| Crystal | Functional | Remark | Decadic logarithm of an upper limit on the probability that a collision results in reaction at 100 °C in the high-pressure limit | Decadic logarithm of an upper limit on the probability that a collision results in reaction at 200 °C in the high-pressure limit | Decadic logarithm of an upper limit on the probability that a collision results in reaction at 300 °C in the high-pressure limit | Decadic logarithm of an upper limit on the probability that a collision results in reaction at 400 °C in the high-pressure limit |
|---|---|---|---|---|---|---|
| gas-phase protolytic ligand exchange between HfF4 and HN(CH3)2 forming Hf(N(CH3)2)F3 and HF | collision-limit rate theory on ωB97M-V//ωB97X-D3(BJ) | this method missed its lab check on rates; no saddle was found, and the real rate may be far lower; the pair may be trapped as a complex; a second search found a slower path, over a saddle | -14.5 | -11.5 | -9.6 | -8.2 |